First-principles data

r²SCAN predicts that Ni₃Ru₃CuMo (space group Pmm2, No. 25) has a transverse acoustic velocity v_T in polycrystalline form of 2.910 km s⁻¹ and a θ_D from elastic constants of 418.4 K.

PBEsol gives CuAu₃Mg₂(010) (space group Cmmm, No. 65) (film thickness 13.4 Å) a mean density of states in a window of roughly ±0.2 eV centred on E_F of 0.316 states/eV per atom.

HSE06 gives TiAg₂MgS₄(100) (space group I-4, No. 82) (film thickness 8.5 Å) a mean nearest-neighbour (NN) spacing of 2.315 angstrom, a slab thickness between the outermost nuclei of 8.691 angstrom and a minimum atomic pair distance r_min of 2.170 angstrom.

r²SCAN predicts that Pd₆Fe₂V (space group Fmmm, No. 69) (remark: doubtful) has a mean atomic volume of 14.3 Å3/atom.

HSE06 predicts that InSc₂YN (space group P4/mmm, No. 123) has a mean density of states in a window of roughly ±0.4 eV centred on E_F of 0.402 states/eV per atom.

rVV10 predicts that a Cl dopant on a S site (site 1 of 2) in chromium disulfide (space group R3m, No. 160) (substituted fraction x = 1/32) has a unit-cell parameter a of 3.093 angstrom, a c lattice constant of 18.20 angstrom, a mean dopant–neighbour distance over the 3 closest atoms of 2.420 angstrom and a ΔV/V (per-atom volumes) of 0.570 %.

HSE06 predicts that the (110) surface of Cs2AgRhF6 (space group Fm-3m) (9.3 Å film) has a valence band maximum below the vacuum level of 6.45 eV.

HSE06 predicts that a neutral Zn-site vacancy in ZnNiLa₂O₆ (space group C2/m, No. 12) (40-atom supercell, referenced to the pure elements) (remark: doubtful: it includes the strain energy of another functional's geometry) has an E_form of 6.36 eV.